Within r2SCAN, a (100)-oriented film of TaCo2Ni (~9 Å thick) (remark: doubtful) is found to have a work function of 4.5 eV.